Relaxed structures from a DFT study of these cases:
- an O vacancy with added NH near the interface of amorphous HfO2 on amorphous In2O3
- an O vacancy near the interface of amorphous HfO2 on amorphous In2O3

They can include metastable forms and reference structures, such as a clean host or a free molecule. Learned potentials proposed many of the starting structures, and made any amorphous part.

A periodic cell (HHf40In52NO157, charge +5, net moment 1 μB), relaxed in HSE06:
251
Lattice="11 0 0 0 11 0 0 0 26.2338" pbc="T T T"
Hf 7.661 8.077 0.236
Hf 5.675 5.379 0.31
O 9.489 7.12 0.315
O 5.727 9.36 0.289
O 0.94 0.763 0.518
O 3.934 6.297 0.479
In 9.697 0.11 0.651
O 7.636 0.809 0.708
O 2.482 3.587 0.733
In 1.834 5.6 0.651
O 10.632 4.546 0.774
O 2.767 9.82 1.022
In 0.648 2.731 1.215
In 3.976 8.196 1.262
In 5.641 0.249 1.384
O 6.596 6.954 1.544
O 3.744 1.337 1.576
O 8.634 9.333 1.644
O 9.816 1.873 1.909
In 10.816 8.293 1.856
In 7.873 2.821 2.029
O 1.761 7.39 1.978
O 5.61 4.502 2.092
In 2.074 0.17 2.422
O 6.124 1.894 2.643
In 4.283 3.006 2.713
O 1.246 4.914 2.78
In 10.179 5.215 2.899
O 0.261 10.066 3.018
O 8.189 4.685 3.12
O 1.278 1.987 3.187
O 4.354 7.474 3.307
In 7.497 9.276 3.327
O 5.612 10.178 3.279
In 6.253 6.072 3.404
O 10.162 7.192 3.575
In 2.403 6.487 3.744
In 10.266 1.581 3.98
O 8.264 2.104 4.13
O 3.592 4.51 4.102
O 7.292 7.588 4.38
In 1.677 3.635 4.471
O 2.698 10.607 4.461
In 6.371 1.004 4.59
O 4.363 2.03 4.646
O 10.499 3.676 4.629
In 4.278 9.104 4.735
O 7.931 10.535 4.871
In 0.841 9.6 4.973
In 8.16 3.881 5.213
O 2.317 8.084 5.197
O 6.311 5.156 5.323
In 9.056 7.358 5.457
O 10.746 0.46 5.645
O 1.488 5.571 5.555
In 4.787 3.766 5.8
In 3.225 0.908 6.077
O 5.132 10.762 6.135
O 6.67 2.575 6.16
O 9.119 5.458 6.188
O 1.797 2.582 6.317
O 10.391 8.799 6.307
O 4.686 7.973 6.533
In 9.056 10.444 6.556
In 10.936 4.648 6.677
In 2.704 6.773 6.873
In 6.058 6.408 7.067
O 7.724 7.824 7.141
O 4.165 5.245 7.247
O 4.205 2.349 7.435
In 0.396 1.527 7.512
O 9.894 3.019 7.537
O 1.943 10.899 7.595
In 6.071 1.447 7.774
In 5.782 9.412 7.756
O 7.471 10.813 7.923
O 1.404 4.879 8.167
O 10.195 10.998 8.334
In 2.962 3.631 8.448
O 1.571 7.59 8.399
O 7.155 5.186 8.533
In 0.511 9.326 8.549
O 4.808 -0.001 8.96
O 5.934 7.769 9.026
In 8.275 7.082 9.052
In 8.794 3.756 9.159
O 9.818 5.613 9.22
O 1.575 2.125 9.365
O 6.695 2.428 9.526
In 2.798 0.344 9.556
O 9.669 8.69 9.557
In 0.776 6.106 9.668
In 8.71 10.725 9.786
O 4.049 4.083 10.136
In 6.049 4.436 10.116
O 9.528 2.143 10.438
O 1.535 9.918 10.367
In 5.72 0.9 10.741
O 6.909 10.193 10.722
In 5.688 7.963 11.033
In 0.47 2.735 11.073
O 7.881 4.392 11.223
O 7.838 7.368 11.165
O 3.751 1.101 11.306
O 1.482 4.69 11.287
O 3.535 7.375 11.327
O 0.476 7.155 11.43
In 3.567 5.337 11.729
O 5.656 5.865 11.664
In 9.678 8.257 11.685
O 9.295 10.372 11.824
In 2.005 8.625 11.917
In 8.406 2.696 12.238
O 6.819 1.388 12.427
O 10.287 3.66 12.714
O 1.065 1.552 12.76
In 0.125 5.532 12.838
In 7.524 5.894 12.751
O 5.948 8.992 12.856
In 3.161 2.132 12.962
In 7.419 10.474 12.977
O 4.181 3.904 13.222
O 9.39 6.824 13.349
O 0.256 8.971 13.299
In 10.489 10.879 13.416
O 3.177 9.144 13.558
O 9.289 1.601 13.888
O 1.439 3.942 14.131
O 7.18 3.802 14.155
O 8.882 9.577 14.433
Hf 0.111 2.534 14.548
O 6.29 6.354 14.478
Hf 4.992 8.518 14.495
O 3.655 6.04 14.634
O 0.749 6.544 14.572
O 3.671 1.125 14.657
Hf 5.32 4.398 14.868
In 2.392 10.466 14.937
Hf 10.285 8.029 14.996
O 0.575 0.448 15.144
O 6.925 0.478 15.08
H 1.757 8.06 15.097
Hf 7.971 2.325 15.484
O 9.736 3.652 15.527
N 3.846 7.009 15.519
Hf 1.874 5.167 15.615
O 6.638 8.677 15.621
O 1.377 8.675 15.744
O 4.223 9.827 15.863
O 3.369 3.913 16.135
O 9.091 6.533 16.094
Hf 5.049 0.73 16.171
O 5.881 2.715 16.151
Hf 8.061 10.144 16.414
O 9.197 0.898 16.473
Hf 7.143 6.881 16.471
O 0.92 2.425 16.57
O 3.077 6.845 16.56
O 5.711 5.36 16.699
O 9.94 9.221 16.729
Hf 9.548 4.763 17.212
O 0.716 5.204 17.184
O 8.084 3.279 17.332
Hf 0.072 0.765 17.412
O 6.293 10.794 17.45
O 3.622 1.059 17.603
Hf 2.661 2.859 17.724
Hf 2.076 8.34 17.786
O 7.723 8.379 17.788
O 1.427 10.263 17.875
Hf 6.328 3.991 18.004
O 7.675 5.647 18.195
O 0.377 7.522 18.242
O 4.486 3.316 18.561
O 8.456 10.407 18.734
Hf 9.705 8.648 18.797
O 10.068 1.492 19.037
O 1.473 1.579 18.959
O 10.319 4.35 18.989
Hf 6.508 9.698 19.116
O 2.752 6.612 19.165
O 3.221 9.089 19.256
O 2.075 3.955 19.424
Hf 0.912 5.759 19.417
O 5.745 7.863 19.374
Hf 2.913 0.114 19.479
O 9.009 7.194 19.917
O 4.974 10.793 19.897
O 6.16 4.435 20.04
Hf 0.183 2.864 20.153
Hf 7.122 6.383 20.211
O 10.407 9.825 20.261
Hf 8.921 0.545 20.45
Hf 4.16 3.562 20.537
Hf 3.917 7.542 20.48
O 7.207 1.756 20.614
O 0.448 7.312 20.743
O 3.555 1.668 20.808
O 7.206 10.186 21.019
O 0.254 4.808 21.212
O 1.866 10.672 21.212
O 8.395 5.103 21.28
O 9.562 2.405 21.367
O 5.397 6.565 21.412
Hf 5.672 0.709 21.6
O 3.186 4.696 21.834
Hf 0.761 9.024 21.76
Hf 7.451 3.455 21.85
Hf 9.843 6.468 21.911
O 1.034 2.405 22.005
O 7.739 7.524 22.005
O 2.727 8.005 22
O 5.373 2.789 22.098
O 9.305 0.059 22.398
O 9.952 8.441 22.67
O 4.23 10.87 22.709
Hf 2.459 1.019 22.795
Hf 8.027 9.492 22.909
Hf 1.296 4.351 23.023
O 6.395 4.763 23.138
O 0.63 6.365 23.193
Hf 10.199 1.715 23.327
Hf 6.373 6.786 23.351
O 6.758 0.298 23.481
O 8.214 2.774 23.553
Hf 4.379 4.392 23.583
O 6.108 8.823 23.594
O 2.977 2.798 23.711
O 0.793 0.507 23.818
O 1.091 8.924 23.847
O 9.235 6.167 23.941
O 4.47 6.44 23.864
Hf 2.53 7.236 23.999
O 10.805 3.562 24.151
O 2.516 5.158 24.418
Hf 4.95 10.217 24.547
Hf 10.425 7.777 24.739
O 3.108 0.434 24.809
O 8.536 8.934 24.801
O 3.419 8.864 24.937
O 9.311 1.065 25.047
Hf 7.375 1.709 25.105
In 9.337 4.643 25.343
O 6.856 6.532 25.327
O 4.978 3.819 25.435
Hf 1.682 10.156 25.477
O 5.439 1.028 25.57
O 1.188 7.121 25.619
In 3.564 2.223 25.812
O 7.726 3.576 26.211
O 10.852 9.418 26.223

A periodic cell (Hf40In52O158), relaxed in r2SCAN:
250
Lattice="11 0 0 0 11 0 0 0 26.2338" pbc="T T T"
O 5.874 9.551 0.132
Hf 5.425 5.642 0.179
O 9.479 7.184 0.234
Hf 7.669 8.236 0.176
O 1.037 0.857 0.506
O 3.767 6.633 0.517
In 9.775 0.234 0.59
O 7.699 0.902 0.683
O 10.698 4.677 0.737
In 1.754 5.754 0.729
O 2.597 3.732 0.834
O 2.804 9.754 1.086
In 5.684 0.399 1.306
In 0.735 2.858 1.289
O 3.735 1.369 1.522
In 4.358 8.425 1.501
O 6.388 7.327 1.588
O 8.66 9.381 1.623
O 9.881 1.99 1.835
In 7.891 2.881 1.94
O 5.476 4.697 1.942
In 10.696 8.399 1.896
O 1.495 7.381 2.132
In 2.117 0.189 2.437
O 6.075 2.047 2.575
In 4.181 3.136 2.629
O 1.192 4.847 2.829
In 10.148 5.249 2.952
O 5.476 10.015 2.969
O 0.202 10.195 3.048
O 8.12 4.739 3.051
O 1.311 1.998 3.221
In 7.406 9.194 3.249
In 6.202 6.072 3.374
O 4.292 7.419 3.432
O 9.949 7.246 3.558
In 2.337 6.488 3.815
In 10.253 1.498 3.895
O 8.243 2.068 3.99
O 3.521 4.543 4.136
O 2.713 10.537 4.408
In 6.349 1.024 4.502
O 4.313 2.024 4.535
O 7.131 7.601 4.45
In 1.587 3.635 4.587
O 10.395 3.632 4.611
O 7.911 10.517 4.731
In 4.291 9.035 4.862
In 0.856 9.609 5.019
In 8.164 3.818 5.171
O 6.295 5.085 5.268
O 2.295 8.06 5.306
In 8.967 7.371 5.465
O 10.708 0.441 5.618
O 1.338 5.569 5.602
In 4.766 3.701 5.76
In 3.245 0.848 6.016
O 5.178 10.741 5.958
O 6.678 2.518 6.093
O 9.025 5.451 6.161
O 1.817 2.5 6.345
O 10.383 8.749 6.325
In 9.02 10.418 6.483
O 4.707 7.913 6.628
In 10.799 4.701 6.874
In 2.694 6.671 6.941
In 6.054 6.258 7.069
O 4.155 5.125 7.243
O 7.723 7.794 7.198
O 4.233 2.257 7.381
O 1.904 10.746 7.446
In 0.377 1.421 7.488
O 9.852 2.901 7.508
In 6.072 1.316 7.683
O 7.497 10.77 7.838
In 5.966 9.212 7.917
O 1.466 4.815 8.154
O 10.178 10.872 8.315
In 2.955 3.48 8.445
O 7.184 4.934 8.497
O 1.611 7.495 8.505
In 0.417 9.159 8.487
O 4.756 10.819 8.758
O 9.892 5.402 9.048
In 8.315 6.865 9.05
O 5.926 7.342 8.962
In 8.735 3.475 9.188
O 1.574 1.952 9.318
In 2.765 0.12 9.425
O 6.657 2.193 9.518
O 9.674 8.522 9.636
In 0.81 5.961 9.727
In 8.747 10.58 9.862
In 5.988 4.225 10.08
O 3.97 3.925 10.179
O 6.804 9.712 10.195
O 1.409 9.826 10.339
O 9.481 1.757 10.462
In 5.757 0.483 10.608
In 5.772 7.746 10.929
In 0.479 2.514 11.052
O 3.787 0.661 11.201
O 7.881 4.093 11.172
O 7.907 7.06 11.171
O 1.448 4.527 11.255
O 0.506 7.019 11.505
O 3.644 7.342 11.466
O 5.664 5.653 11.612
In 9.642 8.078 11.802
In 3.534 5.198 11.855
In 1.982 8.547 11.863
O 8.97 10.118 12.022
In 8.319 2.375 12.253
O 6.751 0.976 12.352
O 10.254 3.418 12.607
In 7.545 5.591 12.743
O 5.849 8.746 12.721
O 1.25 1.575 12.813
In 3.371 1.784 12.83
In 0.08 5.315 12.811
O 4.315 3.564 13.087
O 9.457 6.534 13.408
O 0.11 8.796 13.387
In 7.145 10.183 13.386
O 3.116 9.088 13.529
In 10.22 10.646 13.65
O 3.34 6.052 13.883
O 9.298 1.489 13.955
O 7.218 3.561 14.035
Hf 4.607 7.758 13.995
O 1.267 4.221 14.174
O 6.101 6.1 14.287
Hf 0.199 2.519 14.452
O 3.785 0.827 14.587
O 8.753 9.375 14.714
Hf 5.292 4.146 14.782
In 2.265 10.302 14.924
O 0.52 0.432 15.176
O 6.961 0.384 15.161
Hf 10.364 7.885 15.292
O 5.886 8.536 15.296
O 9.713 3.599 15.369
Hf 2.222 5.454 15.505
Hf 7.982 2.299 15.554
O 0.152 6.032 15.734
O 1.258 8.548 15.73
O 3.422 3.841 15.793
O 3.596 7.189 16.038
O 5.909 2.608 16.145
O 8.646 6.585 16.114
Hf 4.929 0.64 16.283
Hf 6.631 7.021 16.421
O 0.958 2.533 16.47
O 5.634 5.207 16.519
O 3.65 9.99 16.509
O 9.217 0.918 16.589
Hf 8.122 10.173 16.583
Hf 9.655 4.96 16.816
O 9.895 9.034 16.956
O 8.11 3.568 17.239
O 4.328 7.399 17.31
Hf 0.157 0.913 17.421
Hf 2.531 8.544 17.421
O 6.377 0.031 17.548
O 2.048 5.201 17.49
O 7.225 8.588 17.543
O 3.656 1.332 17.666
Hf 2.613 3.182 17.676
Hf 6.324 4.141 18.017
O 1.327 10.352 17.987
O 0.843 7.537 18.201
O 7.169 5.961 18.283
O 4.432 3.628 18.504
O 10.648 4.589 18.574
O 8.587 10.302 18.802
O 1.459 1.755 18.896
O 10.046 1.662 19.003
Hf 10.262 8.703 18.993
Hf 6.561 9.791 19.129
O 3.126 9.095 19.348
Hf 2.901 0.204 19.381
Hf 1.266 5.892 19.354
O 2.116 3.917 19.649
O 5.801 8.051 19.653
O 3.19 6.26 19.779
O 9.036 7.378 19.796
O 4.946 10.862 19.849
Hf 0.17 3.079 20.062
O 6.17 4.499 20.135
Hf 7.096 6.511 20.225
Hf 8.954 0.649 20.411
O 10.552 10.091 20.407
O 7.215 1.874 20.54
Hf 4.095 3.79 20.491
O 0.466 7.622 20.641
O 3.644 1.809 20.75
Hf 4.015 7.729 20.661
O 7.206 10.347 21.025
O 0.252 5.032 21.108
O 8.443 5.248 21.245
O 1.973 10.824 21.208
O 9.566 2.595 21.303
Hf 5.614 0.884 21.491
O 5.463 6.627 21.621
Hf 7.474 3.571 21.775
Hf 9.877 6.661 21.808
Hf 0.885 9.219 21.855
O 1.038 2.579 21.965
O 3.18 4.766 21.98
O 7.829 7.693 21.974
O 5.379 2.921 22.124
O 2.765 8.108 22.183
O 9.271 0.25 22.377
O 10.015 8.636 22.676
O 4.263 10.999 22.674
Hf 2.48 1.166 22.769
Hf 8.032 9.648 22.869
Hf 1.296 4.538 22.993
O 6.518 4.809 23.211
O 0.579 6.51 23.185
Hf 10.234 1.881 23.254
Hf 6.601 6.82 23.4
O 6.777 0.366 23.482
O 8.231 2.816 23.465
Hf 4.466 4.457 23.565
O 6.153 8.86 23.586
O 0.8 0.601 23.693
O 3.012 2.882 23.771
O 9.119 6.353 23.847
O 1.157 9.034 23.923
O 10.784 3.737 24.104
Hf 2.642 7.334 24.135
O 4.669 6.442 24.162
O 2.516 5.271 24.441
Hf 5.029 10.345 24.482
Hf 10.446 7.919 24.7
O 3.122 0.493 24.798
O 8.561 9.09 24.789
O 3.529 8.978 24.93
O 9.381 1.169 24.991
Hf 7.444 1.808 25.039
In 9.339 4.862 25.344
O 6.958 6.572 25.441
O 5.472 1.193 25.516
O 4.957 3.94 25.466
O 1.191 7.258 25.625
Hf 1.796 10.182 25.56
In 3.558 2.31 25.8
O 7.844 3.601 26.126
O 10.88 9.518 26.224
